DFT results

Compound & System & Method & Remark & B 1s core-level shift relative to the perfect crystal [eV] \\
\hline
c-boron nitride & Mg–H defect pair (Mg$_{\mathrm{B}}$–H$_{\mathrm{i}}$), charge -2, atom: B with 1 H at 1.16 Å and 3 N at 1.52 to 1.58 Å, 1.2 Å from the defect & PBEsol ΔSCF on r²SCAN geometries & such values missed their lab check, which had only other elements & -2.49 \\